DFT results

r2SCAN+rVV10 run on Pm-3m LaB6(111) on Fm-3m Rh2P(111) finished: work per unit area to separate the interface into two free surfaces = 2.08 J/m^2, minimum interfacial distance = 2.15 Å, work function of the film minus that of the substrate = -0.85 eV
r²SCAN run on crystalline Mo on amorphous HfSiO4 with 4.5 O/nm² between them (remark: a learned potential made the glass; this method failed its lab check) finished: effective work function of the metal on the dielectric = 4.405 eV
r2SCAN+rVV10 run on anatase-type TiO2(001)–Rh(111) interface finished: vertical distance across the interface = 1.96 Å
r2SCAN+rVV10 with HSE06 band edges run on MgGeAs2(100) (I-42d) on top of Sc2O2S(0001) (P63/mmc) finished: valence-band offset (film minus the substrate) = 1.62 eV, conduction-band offset (film minus the substrate) = -0.11 eV
r2SCAN+rVV10 run on LaAlO3(110) (Pm-3m) (distorted by relaxation)/RuAl(110) (Pm-3m) stack (remark: this method missed its lab check) finished: out-of-plane ε∞ of the film = 4.45
r2SCAN+rVV10 with HSE06 band edges run on LaS(100) (Fm-3m) on a SrZrO3(100) (Pm-3m) substrate (remark: this method failed a lab check: a barrier's change between two metals on one substrate) finished: φBn = 0.20 eV, φBp = 4.64 eV
r2SCAN+rVV10 run on LaMg3(100) (Fm-3m)/YScO3(100) (Pnma) stack finished: minimum interfacial distance = 2.16 Å, dipole-induced potential shift at the interface = 0.73 eV
r2SCAN+rVV10 with HSE06 band edges run on InAs(110) (F-43m) on top of AgInSe2(110) (I-42d) (remark: not checked against measurements) finished: valence-band offset (film minus the substrate) = 0.48 eV, conduction-band offset (film minus the substrate) = -0.12 eV
r2SCAN+rVV10 run on F-43m ZnTe(110) on I-42d CuInTe2(110) finished: reversible work per unit area to separate the interface into two free surfaces = 0.88 J/m^2, minimum distance across the interface = 2.56 Å, dipole-induced energy shift at the interface = 0.00 eV
r2SCAN+rVV10 run on ZrO2(110) (Fm-3m) (distorted by relaxation)/FeCo(110) (Pm-3m) stack (remark: an idealized interface; this method failed its lab check) finished: high-frequency (clamped-ion) inverse interface capacitance = -0.6 m²/F, added EOT (electronic response only) = -0.2 Å
r2SCAN+rVV10 run on CaCO3(10-14) (R-3c)/CaWO4(001) (I41/a) stack finished: work per unit area to separate the interface into two free surfaces = 0.77 J/m^2, minimum interfacial distance = 2.29 Å, dipole-induced potential shift at the interface = -0.36 eV
r2SCAN+rVV10 run on Ni3P(110) (I-4)/YH2(110) (Fm-3m) stack finished: work per unit area to separate the interface into two free surfaces = 2.05 J/m^2, minimum interfacial distance = 1.65 Å, work function of the film minus that of the substrate = 3.09 eV
HSE run on H_i at the Si0.5Ge0.5/Si(111) heterointerface, impurity sheet density 1.95×10¹⁴ cm⁻² (remark: the alloy is an ordered stand-in) finished: dopant segregation energy (interface minus Si bulk) = 0.00 eV, energy to transfer the dopant from the Si0.5Ge0.5 interior to the interface = -0.01 eV, partition energy in Si0.5Ge0.5 relative to Si = 0.01 eV
r²SCAN run on AlSb(110)/VSi2 interface finished: γ_int = 1.35 J/m^2
r2SCAN+rVV10 run on YB12(110) (Fm-3m)/ZnSiN2(010) (Pna21) stack finished: minimum interfacial distance = 1.48 Å, dipole-induced potential shift at the interface = 0.83 eV
r2SCAN+rVV10 run on ScGe2(010) (Cmcm)/PrMg2(100) (Fd-3m) stack finished: work per unit area to separate the interface into two free surfaces = 2.89 J/m^2, minimum interfacial distance = 2.72 Å, work function of the film minus that of the substrate = 1.97 eV
r2SCAN+rVV10 run on Ti-terminated Ti2AlN(0001)–Ir(111) interface (remark: this method failed its lab check) finished: reversible work per unit area to separate the interface into two free surfaces = 6.50 J/m^2, work of adhesion (capped at twice the metal surface energy) = 5.81 J/m^2, wetting angle = 0 deg
r2SCAN+rVV10 with HSE06 band edges run on P4/nmm SrHCl(001) on Fd-3m ZnGa2O4(100) finished: valence-band offset (film minus the substrate) = 1.09 eV, conduction-band offset (film minus the substrate) = 1.72 eV
r2SCAN+rVV10 run on Cu2ZnGeTe4(100) (I-4)/CuAlO2(01-12) (R-3m) stack finished: work per unit area to separate the interface into two free surfaces = 0.33 J/m^2, minimum interfacial distance = 2.96 Å, dipole-induced potential shift at the interface = -0.24 eV
r²SCAN run on Sc replacing Al or Ga at the interface of Al0.25Ga0.75As grown on GaAs(001), impurity sheet density 1.56×10¹⁴ cm⁻² finished: energy to transfer the dopant from the GaAs interior to the interface = -0.06 eV, energy to transfer the dopant from the Al0.25Ga0.75As interior to the interface = 0.01 eV, partition energy E_part (in Al0.25Ga0.75As − in GaAs) = -0.07 eV, change in band lineup (Al0.25Ga0.75As minus GaAs) = 0.01 eV
r2SCAN with HSE06 band edges run on YSe on Si(001) (remark: this method failed its lab check) finished: φBn = 0.45 eV, φBp = 0.67 eV
r2SCAN+rVV10 with HSE06 band edges run on KCl(001)–TiAl(101) interface finished: φBn = 1.78 eV
r2SCAN+rVV10 with HSE06 band edges run on TiAl3(112) (I4/mmm) on an InPO4(011) (Cmcm) substrate (remark: this method failed a lab check: a barrier's change between two metals on one substrate) finished: φBn = 1.36 eV, φBp = 3.17 eV
r2SCAN+rVV10 run on WSSe on HfS2 finished: E_bind = 15.86 meV/Å^2, d_interlayer = 3.451 Å, interface dipole (ID) = -0.071 eV